formula	system	theory	remark	result
Cr(C<sub>5</sub>H<sub>5</sub>)(CO)<sub>3</sub>H crystal	molecular crystal in the P21/c structure, primitive cell of 4 formula units	PBE0-D4//rev-vdW-DF2	the same calculation in rev-vdW-DF2 missed its lab check on differences between like compounds; melting and decomposition are ignored; this method overstates metal-organics' vapor pressures, on average over tenfold	log10 of the vapor pressure in Pa at 0 °C 0.7; log10 of the vapor pressure in Pa at 25 °C 1.9; log10 of the vapor pressure in Pa at 50 °C 3.0; log10 of the vapor pressure in Pa at 100 °C 4.6; temperature at which the vapour pressure of the solid reaches 1 Torr 302 K
solid Hf2(C8H14NO2)2(OiPr)6 (C8H14NO2 has SMILES COCCN=C(C)C=C(C)[O-])	molecular solid, space group P-1, 1 formula unit in the primitive cell, assumed isostructural with the zirconium analog	r2SCAN+rVV10//rev-vdW-DF2	the same calculation in rev-vdW-DF2 missed its lab check on differences between like compounds; melting and decomposition are ignored	log10 of the vapor pressure in Pa at 25 °C -9.5; log10 of the vapor pressure in Pa at 125 °C -1.8; log10 of the vapor pressure in Pa at 175 °C 0.8; log10 of the vapor pressure in Pa at 225 °C 2.8; temperature at which the vapour pressure of the solid reaches 1 Torr 480 K
Fe(C<sub>11</sub>H<sub>16</sub>N)<sub>2</sub> crystal	molecular crystal, P21212, Z = 2 (primitive cell)	rev-vdW-DF2	this method missed its lab check on differences between like compounds; melting and decomposition are ignored; this method overstates metal-organics' vapor pressures, on average over tenfold; this functional's sublimation energies depend on the pseudopotentials	log10 of the vapor pressure in Pa at 25 °C -6.2; log10 of the vapor pressure in Pa at 150 °C 0.6; log10 of the vapor pressure in Pa at 200 °C 2.3; log10 of the vapor pressure in Pa at 250 °C 3.7; temperature at which the vapour pressure of the solid reaches 1 Torr 467 K
solid Ag3(C5HF6N2)3 (C5HF6N2 has SMILES FC(F)(F)c1cc(C(F)(F)F)[n-]n1)	molecular crystal, space group P-1, 2 formula units per primitive cell, an ordered model of a disordered crystal	PBE0-D4//rev-vdW-DF2	the same calculation in rev-vdW-DF2 missed its lab check on differences between like compounds; melting and decomposition are ignored; this method overstates metal-organics' vapor pressures, on average over tenfold; a very soft mode may overstate the entropy and pressure	log10 of the vapor pressure in Pa at 25 °C -4.7; log10 of the vapor pressure in Pa at 100 °C 0.7; log10 of the vapor pressure in Pa at 150 °C 3.2; log10 of the vapor pressure in Pa at 200 °C 5.1; temperature at which the vapour pressure of the solid reaches 1 Torr 401 K
solid Cr(C7H5N)2 (C7H5N has SMILES N#Cc1ccccc1)	molecular crystal in the P21/c structure, primitive cell of 4 formula units	rev-vdW-DF2	this method missed its lab check on differences between like compounds; melting and decomposition are ignored; this method overstates metal-organics' vapor pressures, on average over tenfold; this functional's sublimation energies depend on the pseudopotentials	log10 of the vapor pressure in Pa at 25 °C -5.2; log10 of the vapor pressure in Pa at 125 °C 0.2; log10 of the vapor pressure in Pa at 175 °C 2.0; log10 of the vapor pressure in Pa at 225 °C 3.4; temperature at which the vapour pressure of the solid reaches 1 Torr 453 K
solid Mg(tmeda)(hfac)2	molecular crystal, space group C2/c, 2 formula units per primitive cell	r2SCAN+rVV10//rev-vdW-DF2	the same calculation in rev-vdW-DF2 missed its lab check on differences between like compounds; melting and decomposition are ignored	log10 of the vapor pressure in Pa at 25 °C -4.9; log10 of the vapor pressure in Pa at 50 °C -3.1; log10 of the vapor pressure in Pa at 100 °C -0.2; log10 of the vapor pressure in Pa at 150 °C 2.0; temperature at which the vapour pressure of the solid reaches 1 Torr 426 K
solid Al2(C12H18N2O2)(Me)4 (C12H18N2O2 has SMILES CC([O-])=CC(C)=NCCN=C(C)C=C(C)[O-])	molecular crystal, space group P-1, Z = 1 in the primitive cell	rev-vdW-DF2	this method missed its lab check on differences between like compounds; melting and decomposition are ignored; this method overstates metal-organics' vapor pressures, on average over tenfold; a very soft mode may overstate the entropy and pressure; this functional's sublimation energies depend on the pseudopotentials	log10 of the vapor pressure in Pa at 150 °C 0.5; log10 of the vapor pressure in Pa at 200 °C 2.6; log10 of the vapor pressure in Pa at 250 °C 4.2
solid C3H6AsN (SMILES C[As](C)C#N)	molecular crystal, space group P-1, 2 formula units per primitive cell	PBE0-D4//rev-vdW-DF2	the same calculation in rev-vdW-DF2 missed its lab check on differences between like compounds; melting and decomposition are ignored; the crystal's vibrations may need more k-points	log10 of the vapor pressure in Pa at -25 °C 0.3; log10 of the vapor pressure in Pa at 25 °C 2.7; log10 of the vapor pressure in Pa at 75 °C 4.4; temperature at which the vapour pressure of the solid reaches 1 Torr 284 K
HgI<sub>2</sub> crystal	layered P42/nmc structure, 2 f.u. per primitive cell	r2SCAN+rVV10//rev-vdW-DF2	the same calculation in rev-vdW-DF2 missed its lab check on differences between like compounds; melting and decomposition are ignored; the volume may be wrong, to judge by measurements	log10 of the vapor pressure in Pa at 25 °C -2.2; log10 of the vapor pressure in Pa at 100 °C 0.8; log10 of the vapor pressure in Pa at 150 °C 2.3; log10 of the vapor pressure in Pa at 200 °C 3.4; temperature at which the vapour pressure of the solid reaches 1 Torr 418 K
solid Re(C10H8N)(CO)3 (C10H8N has SMILES C1=C[N-]C(=C2C=CC=C2)C=C1)	molecular crystal, space group P21/c, 4 formula units per primitive cell	r2SCAN-D4//rev-vdW-DF2	the same calculation in rev-vdW-DF2 missed its lab check on differences between like compounds; melting and decomposition are ignored; this method overstates metal-organics' vapor pressures, on average over tenfold; a very soft mode may overstate the entropy and pressure	log10 of the vapor pressure in Pa at 25 °C -1.8; log10 of the vapor pressure in Pa at 50 °C -0.3; log10 of the vapor pressure in Pa at 100 °C 2.1; log10 of the vapor pressure in Pa at 150 °C 4.0; temperature at which the vapour pressure of the solid reaches 1 Torr 373 K
solid Ga(hfac)3	molecular crystal, space group P21/c, 4 formula units per primitive cell, hypothetical packing copied from the Cr analogue	rev-vdW-DF2	this method missed its lab check on differences between like compounds; melting and decomposition are ignored; this method overstates metal-organics' vapor pressures, on average over tenfold; a very soft mode may overstate the entropy and pressure; this functional's sublimation energies depend on the pseudopotentials	log10 of the vapor pressure in Pa at 0 °C -1.2; log10 of the vapor pressure in Pa at 25 °C 0.7; log10 of the vapor pressure in Pa at 50 °C 2.3